Compound, Space group, Case, Theory, Remark, Result
ZrSeTe, -, "two-dimensional (2D) nanosheet, in-plane strain: -2%, biaxial", MS2, doubtful, E_vac − EF 5.04 eV
WTaCN, Cm, -, PBE, -, ΔEf -0.60 eV/atom
V2Zr3K4O12, P-3m1, -, r²SCAN, -, net magnetization 0.10 μB per atom
Zn2GeHfO6, R3, ε_biax = -0.8% in the (0001) plane, PBEsol, -, εzz (z normal to the (0001) plane) 0.713 %